Simulation summary

| compound | space group | case | theory | calculated band gap [eV] |
|---|---|---|---|---|
| Al$_2$NP | R3m | -3.6% isotropic strain within the (0001) plane | r2SCAN+D3(BJ) | 0.00 |